r2SCAN meta-GGA predicts that BaMgSi (P4/nmm) has a real part of the dielectric constant at a wavelength of 633 nm of 16 and an imaginary part of the dielectric function at 633 nm of 20.
r2SCAN meta-GGA gives orthorhombic NiLa$_{5}$Ge$_{2}$ (Pbam) a real part of the dielectric constant at a wavelength of 633 nm of 0.69 and an imaginary part of the dielectric function at 633 nm of 18.
r2SCAN+rVV10 gives orthorhombic Sn$_{2}$AuCuSe$_{4}$ (Fmm2) a real part of the dielectric constant at a wavelength of 633 nm of 8.9 and an imaginary part of the dielectric function at 633 nm of 5.0.
r2SCAN meta-GGA gives monoclinic Al$_{5}$Pt$_{3}$Si (C2/c) a real part of the dielectric constant at a wavelength of 633 nm of -14 and an imaginary part of the dielectric function at 633 nm of 4.6.
r2SCAN meta-GGA gives monoclinic Zn$_{6}$RuLa$_{2}$ (C2/m) a real part of the dielectric constant at a wavelength of 633 nm of -3.0 and an imaginary part of the dielectric function at 633 nm of 21.
r2SCAN meta-GGA predicts that CaAg2ZnIn (Imm2) has a real part of the dielectric constant at a wavelength of 633 nm of -18 and an imaginary part of the dielectric function at 633 nm of 14.
r2SCAN meta-GGA gives hexagonal Al$_{3}$CuIr$_{2}$Sc$_{3}$ (P$\bar{6}$2m) a real part of the dielectric constant at a wavelength of 633 nm of -5.2 and an imaginary part of the dielectric function at 633 nm of 24.
r2SCAN meta-GGA predicts that orthorhombic Ir$_{3}$NbMg$_{2}$ (Cmmm) has a real part of the dielectric constant at a wavelength of 633 nm of 7.6 and an imaginary part of the dielectric function at 633 nm of 20.
r2SCAN+rVV10 predicts that Cs4IrH6 (R-3c) has a real part of the dielectric constant at a wavelength of 633 nm of 1.7 and an imaginary part of the dielectric function at 633 nm of 0.38.
r2SCAN meta-GGA predicts that Mg3Rh4B2 (P2/m) has a real part of the dielectric constant at a wavelength of 633 nm of -0.35 and an imaginary part of the dielectric function at 633 nm of 18.
r2SCAN meta-GGA gives monoclinic AuAgCu (P2$_{1}$/m) a real part of the dielectric constant at a wavelength of 633 nm of -12 and an imaginary part of the dielectric function at 633 nm of 7.2.
r2SCAN meta-GGA predicts that monoclinic Co$_{2}$TaB$_{2}$ (P2$_{1}$/m) has a real part of the dielectric constant at a wavelength of 633 nm of 1.8 and an imaginary part of the dielectric function at 633 nm of 25.
r2SCAN meta-GGA gives tetragonal InCoSc$_{2}$C (P4/mmm) a real part of the dielectric constant at a wavelength of 633 nm of 3.3 and an imaginary part of the dielectric function at 633 nm of 17.
r2SCAN meta-GGA predicts that tetragonal Ni$_{6}$MnAs (P4/mmm) has a real part of the dielectric constant at a wavelength of 633 nm of -5.7 and an imaginary part of the dielectric function at 633 nm of 30.
r2SCAN+rVV10 predicts that Ac2Ga2S (R-3m) has a real part of the dielectric constant at a wavelength of 633 nm of 5.6 and an imaginary part of the dielectric function at 633 nm of 18.
r2SCAN+rVV10 predicts that tetragonal PtLa$_{5}$Se$_{4}$ (I4/mmm) has a real part of the dielectric constant at a wavelength of 633 nm of -0.35 and an imaginary part of the dielectric function at 633 nm of 3.2.
r2SCAN meta-GGA gives orthorhombic SnGaY$_{4}$N (Cmcm) a real part of the dielectric constant at a wavelength of 633 nm of -0.48 and an imaginary part of the dielectric function at 633 nm of 15.
r2SCAN meta-GGA predicts that hexagonal ordered ScTe$_{0.5}$Se$_{0.5}$ (P$\bar{6}$m2) has a real part of the dielectric constant at a wavelength of 633 nm of -0.63 and an imaginary part of the dielectric function at 633 nm of 5.1.
r2SCAN meta-GGA predicts that Y2AuZn (P4/mmm) has a real part of the dielectric constant at a wavelength of 633 nm of -1.8 and an imaginary part of the dielectric function at 633 nm of 12.
r2SCAN meta-GGA gives rhombohedral Cu$_{2}$PtSr (R3m) a real part of the dielectric constant at a wavelength of 633 nm of -2.4 and an imaginary part of the dielectric function at 633 nm of 9.2.
r2SCAN meta-GGA gives CaPd5Sn (P4/mmm) a real part of the dielectric constant at a wavelength of 633 nm of -1.3 and an imaginary part of the dielectric function at 633 nm of 21.
r2SCAN meta-GGA gives rhombohedral Sn$_{6}$AgNi (R$\bar{3}$) a real part of the dielectric constant at a wavelength of 633 nm of -28 and an imaginary part of the dielectric function at 633 nm of 28.
r2SCAN meta-GGA predicts that monoclinic AlZnAu$_{2}$ (C2/m) has a real part of the dielectric constant at a wavelength of 633 nm of -18 and an imaginary part of the dielectric function at 633 nm of 29.
r2SCAN meta-GGA predicts that trigonal Cs$_{3}$SrB$_{2}$O$_{6}$ (P$\bar{3}$m1) has a real part of the dielectric constant at a wavelength of 633 nm of 2.2 and an imaginary part of the dielectric function at 633 nm of 0.01.